First-principles data

AgLa4Mg3 in P4/mmm, No. 123, neutral La vacancy (8-fold site), 32-atom simulation cell | optPBE-vdW | density of states within about 0.4 eV of the Fermi energy: 1.151 states/eV per atom
Ba2Al4Si3Ge in C222, Sn substituting for Si (5-fold site), 1 in 9 | HSEsol | density of states within about 0.4 eV of the Fermi energy: 0.266 states/eV per atom
In7Y in Fm-3m, No. 225, Ga on the In site (next to 12 In), sublattice concentration 1/28 | DFT (LDA) | density of states within about 0.4 eV of the Fermi energy: 0.483 states/eV per atom
TlSe-type GaInSe2, neutral In vacancy, 32-atom simulation cell | DFT (r2SCAN) (remark: doubtful: a reported test of magnetic order or of stability may not show what is said of it) | density of states within about 0.4 eV of the Fermi energy: 0.230 states/eV per atom
Co7Ti4Ge6 in Im-3m, No. 229, Ga on the Ti site, sublattice concentration 1/8 | HSEsol | density of states within about 0.4 eV of the Fermi energy: 0.528 states/eV per atom
Fe7B3 in P6_3mc, No. 186, neutral B-on-Fe antisite (site 1 of 3), 40-atom simulation cell | DFT-PBEsol | density of states within about 0.4 eV of the Fermi energy: 0.896 states/eV per atom | spin polarization ratio near the Fermi energy: -6.75 % | net magnetic moment of the simulation cell (spin only): 44.09 Bohr magnetons | maximum local spin moment: 1.915 Bohr magnetons
WB in P21/m | MS-PBEl | density of states within about 0.4 eV of the Fermi energy: 0.376 states/eV per atom
Ta2V3Mo in R-3m, neutral Ta-on-V antisite, 24-atom cell | r²SCAN-L | density of states within about 0.4 eV of the Fermi energy: 0.705 states/eV per atom
AgAuHf in P4/nmm, No. 129 | HSEsol | density of states within about 0.4 eV of the Fermi energy: 0.343 states/eV per atom
RuV11 in C2/m, No. 12, Ti on the vanadium site (site 1 of 5), sublattice concentration 1/22 | DFT-PBEsol | density of states within about 0.4 eV of the Fermi energy: 1.355 states/eV per atom
Al4Ag6Y in P-6m2, No. 187, neutral Al vacancy (10-fold site), 33-atom simulation cell | r²SCAN+SOC | density of states within about 0.4 eV of the Fermi energy: 0.382 states/eV per atom
CuPt in Pmc2_1, No. 26, Au on the Pt site (next to 9 Cu and 3 Pt), sublattice concentration 1/12 | HSE12 | density of states within about 0.4 eV of the Fermi energy: 0.368 states/eV per atom